{"compound": "the reaction Ru(EtCp)(dmpd)* → Ru(CH3C(CH2)CC(CH2)CH3)(EtCp)* + H* on Ru(10-11)", "system": "dmpd: 2,4-dimethylpentadienyl", "method": "harmonic transition-state theory on optB88-vdW//rev-vdW-DF2", "remark": "the same calculation in rev-vdW-DF2 missed its lab check on barriers", "log10(kf/s⁻¹) at 200 °C": 5.6, "log10(kf/s⁻¹) at 300 °C": 7.1, "log10(kf/s⁻¹) at 400 °C": 8.2, "log10 of the site-normalized backward rate constant in s⁻¹ at unit coverages, 300 °C": -19.6, "log10 of the reactive uptake coefficient per gas-surface collision at T = 300 °C": 0.0}